Simulation summary

Compound, Symmetry, System, Method, Remark, Result
diamond cubic Si, Fd-3m, "Se on Si's site next to interstitial Ni, in its lowest form at each charge", DFT-HSE06, -, "trace of the relaxation volume tensor for q = +1, EF at the VBM 10.1 Å³; defect relaxation volume in charge state +1 at EF = E_CBM 7.2 Å³; (dE_f/dε_∥)_min over orientations, (001) biaxial strain, tension positive, q = +1, EF = E_VBM -100 meV/%; max. slope of formation energy vs. (001) biaxial tensile strain across orientational variants of the defect, q = +1, EF = VBM -33 meV/%; minimum ∂E_form/∂ε over orientations, uniaxial tension along [110] with lateral relaxation, charge state +1, Fermi level at Ev -49 meV/%; max ∂E_form/∂ε for [110] uniaxial stress, tension positive, maximum taken over orientations, charge state q = +1, εF = VBM -1 meV/%"
"bare cubic TaN(100), distorted", -, "C atom (bonded to H and 2 C, and to Ta of the surface; C-C 1.36 to 1.47 Å, C-surface Ta 2.85 Å; one of 2 alike) of intact adsorbed MgCp2, coverage 0.65 per nm²", PBEsol ΔSCF on r2SCAN+rVV10 geometries, "not checked against measurements; the thin slab distorts; the surface is metastable, as it has a lower form; partly dissociated, with a bond stretched by over 18%; the slab is probably too thin, so it may be 0.4 eV off", "core-level C 1s binding-energy shift (relative to C bonded to H, 2 C and Mg in gaseous MgCp2, after adding the adsorbate-free surface's work function) -2.01 eV"
periodic bulk crystal of ZnCl2, Pna21, etch reaction ZnCl2(s) + 2 Htfac(g) → Zn(tfac)2(g) + 2 HCl(g) (tfac = trifluoroacetylacetonate), r2SCAN+rVV10, -, overall reaction energy per removed atom 1.76 eV
gaseous [Al(NMe2)3]2, -, name: tris(dimethylamido)aluminium dimer, binary-encounter-Bethe (BEB) theory on G0W0 levels//ωB97X-D3(BJ), not checked against measurements, electron collisional ionisation rate coefficient in a Maxwellian plasma with kT_e = 2 eV 2.4e-15 m³/s; electron collisional ionisation rate coefficient in a Maxwellian plasma with kT_e = 3 eV 1.5e-14 m³/s; electron collisional ionisation rate coefficient in a Maxwellian plasma with kT_e = 5 eV 8.6e-14 m³/s; electron collisional ionisation rate coefficient in a Maxwellian plasma with kT_e = 10 eV 4.2e-13 m³/s
Pd_4 on bare wz-ZnO(10-10), -, "most stable configuration found, no reaction with the surface", rev-vdW-DF2, the same calculation in r2SCAN+rVV10 missed its lab check, "−E_form per atom of the adsorbed cluster, relative to isolated adatoms (positive = stable) 0.71 eV; detachment energy of one atom to an isolated adatom 1.13 eV; formation energy per atom relative to the bulk metal 1.35 eV; E_bind per atom, free-atom reference (positive = stable) 2.67 eV; energy to split into supported clusters of 2 and 2 atoms 1.85 eV"
TiC, Fm-3m, Ge incorporated on the C sublattice, PBEsol on r2SCAN geometries, not checked against measurements, dissolution energy of Ge with bulk Ge and diamond as reference states 3.36 eV
amorphous Ga-Zn oxide (Ga:Zn = 1:1), -, "O atom (neighbours Ga at 1.84 Å (which has 4 O), Ga at 1.85 Å (4 O), Ga at 2.01 Å (5 O)), defect-free, quenched sample 4, 1 eV broadening, energy scale calibrated to ZnO's measured peak", r2SCAN with a full core hole, not checked against measurements; a learned potential made the glass, maximum cross-section σ_max of the 1st of 2 O K-edge absorption peaks 1.42 Mb; peak absorption cross section at the oxygen K edge (2nd peak out of 2) 0.86 Mb
a-InZnO (In:Zn = 1:1), -, "O atom (bonded to 2 In and 2 Zn; 3.98 Å from the defect) at interstitial H (charge -1; as H on metal; nearest metals In at 1.8 Å, Zn at 2.6 Å, In at 3.1 Å, Zn at 3.1 Å and Zn at 3.1 Å)", DFT-r2SCAN, such values missed their lab check; a learned potential made the glass; usually not the lowest form at this charge, ¹⁷O quadrupole coupling constant (C_Q) -3.33 MHz; electric-field-gradient (EFG) asymmetry η 0.27
H at the coincidence boundary between W (001) and TiN (001), -, "lowest-energy interstitial site, 1 solute per 0.80 nm², 8:9 surface-cell coincidence, twist 45°, TiN strain -0.2% and -0.2%", DFT-r2SCAN, "not checked against measurements; an idealized interface, with no sites tried inside the TiN", segregation energy relative to an interstitial site in bulk W (negative = favorable segregation) -1.22 eV
vitreous GeSe, -, "reaction Ge-Se + H2O → Ge-OH + H-Se of one molecule with one Ge-Se bond, one bond selected for low E_product, r = 2.4 Å, θ(Ge–Se–Ge) = 94°, nearest neighbors of attacked Ge: 4 Se, of leaving Se: 2 Ge", r2SCAN+rVV10, "barely checked against measurements; a learned potential made the glass; probably about 0.2 eV too low, to judge by coupled cluster on molecules; a higher saddle may lie on the way", ΔE‡ (relative to the separated gas molecule and glass) 0.76 eV; Ea (from the molecule's lowest state next to the bond) 0.93 eV
monoclinic ZrO2, -, "Se incorporated on the O sublattice, on O bonded to 4 Zr at 2.21 Å on average, magnetization 0 μB per cell at charge +6 and 1 μB per cell at charge +5, not the lowest-energy form at charge +6", DD-r2SCAN, it has rearranged away from the named sites; one charge is never the lowest (negative U); an unsure charge correction; one vibration describes it poorly; such values missed their lab check, "dimensionless Huang–Rhys coupling constant S for the defect relaxing in charge state +6 from its charge +5 geometry 73; ħΩ (charge +6, +6/+5 configuration coordinate) 25 meV; dimensionless Huang–Rhys coupling constant S for the defect relaxing in charge state +5 from its charge +6 geometry 150; ħΩ (charge +5, +6/+5 configuration coordinate) 20 meV"
Ta2AlC, P63/mmc, Rh incorporated on the Al sublattice, DFT-r2SCAN, -, atomic magnetic moment of rhodium 0 μ_B; relaxation volume 1.5 Å³; closest Rh-Al contact 2.70 angstrom; closest Rh-Ta contact 2.80 angstrom
alpha-Al2O3, R-3c, "Ca on Al's site next to F on O's site, charge +2, spin 1, about C1 symmetry, nucleus: Al with 6 O at 1.80 to 2.15 Å, 2.15 Å from the atom with the most spin", DD-PBE0 on HSE06 geometries, the isotropic part lacks core polarization, ²⁷Al Fermi contact coupling A_iso -13.7 MHz; ²⁷Al anisotropic hyperfine constant b (A∥ = a + 2b) 0.33 MHz
Ti2N, P42/mnm, "Ar at a vacancy trap on the Ti sublattice, Ar coordinated by 4 N and 5 Ti", RPBE on rescaled r2SCAN geometries, not checked against measurements, "interstitial Ar–vacancy binding energy without zero-point correction (positive = attractive) 3.59 eV; Eb(Ar–vacancy) for interstitial Ar (positive = bound, incl. r²SCAN ZPE) 3.60 eV"
alpha-GaN, -, "pair made of Mn incorporated on the Ga sublattice and P incorporated on the N sublattice, charge +2, C3v symmetry, local vibrational mode: the highest of 2, mainly a stretch of Mn-P, in a phonon gap", RPBE at r2SCAN's lattice, "its lab check passed, but had no case like this", vibrational frequency in the harmonic approximation 462 cm⁻¹
NaCl, Fm-3m, [100] tensile deformation with full transverse and shear relaxation, RPBE, past the first instability in r2SCAN, true tensile stress at 10.6% strain 1.55 GPa; true tensile stress at 11.2% strain 1.58 GPa; true tensile stress at 11.9% strain 1.59 GPa; true tensile stress at 12.5% strain 1.60 GPa; true tensile stress at 13.1% strain 1.61 GPa; true tensile stress at 13.8% strain 1.62 GPa